Simulation summary

compound, symmetry, case, theory, least plasma energy over polarisations [eV], ratio of the second-greatest to the greatest of the three principal plasma energies, reflectance at 1550 nm [%], plasmonic quality −ε1/ε2 at 1550 nm, lightness L*, redness a*
LiYSnBi, P4/nmm, "wavelength: 1550, thickness: 10", r2SCAN, 2.43, 1, 77, 1.57, 68, 1